DFT results

Within r2SCAN+rVV10, Br_Sb in GaAlSb2 [P-4m2, #115] (ordered phase of the alloy) is found to have a unpaired electrons (charge +2) of 0.0, a unpaired electrons (charge +1) of 1, a unpaired electrons (charge 0) of 0.0 and a local moment on the Br atom (charge +1, in its PAW sphere) of 0.03 μB. K_Zr in HZO (HfZrO4) [P21, #4] (ordered phase of the alloy) was studied in DFT-r2SCAN, where its unpaired electrons (charge +1) equals 0.0, its unpaired electrons (charge -2) equals 1 and its unpaired electrons (charge -3) equals 0.0. Pt on Ge's site in α-quartz GeO2 [P3121] was studied in DFT-r2SCAN (remark: the spin is unsure), where its unpaired electrons (charge +3) equals 1, its unpaired electrons (charge 0) equals 2, its unpaired electrons (charge -1) equals 1, its unpaired electrons (charge -2) equals 0.0, its unpaired electrons (charge -3) equals 1 and its local moment on the Pt atom (charge +3, in its PAW sphere) equals 0.35 μB. Pt_i in InAl7N8 [Cm, #8] (ordered phase of the alloy) was studied in DFT-r2SCAN (remark: the spin is unsure; a lower state may be missing), where its unpaired electrons (charge +4) equals 0.0, its unpaired electrons (charge +2) equals 0.0, its unpaired electrons (charge +1) equals 1, its unpaired electrons (charge 0) equals 0.0 and its local moment on the Pt atom (charge +1, in its PAW sphere) equals 0.27 μB.